Within transition-state theory on r2SCAN+rVV10 (no better than guessing on published processes), the initial uptake of Mo(CO)6 after the inhibitor 1-octanethiol (100 Pa; a full layer wherever it stays) on bare Mo(110) versus amorphous Si3N4 with 4.3 NH2 and 4.3 NH per nm² (precursor at 10 Pa) (remark: this method missed its lab check on sticking probabilities; first steps on ideal surfaces, not a film's selectivity; one patch of a glass that a learned potential made; the slab has a lower form; this approach missed its lab check on selectivity; uptake on Mo(110) is rough) is found to have a lg of the substrate-to-substrate uptake rate ratio, Mo(110) divided by Si3N4, T = 150 °C of -29.2, a lg of the substrate-to-substrate uptake rate ratio, Mo(110) divided by Si3N4, T = 250 °C of -24.2 and a lg of the substrate-to-substrate uptake rate ratio, Mo(110) divided by Si3N4, T = 350 °C of -20.8.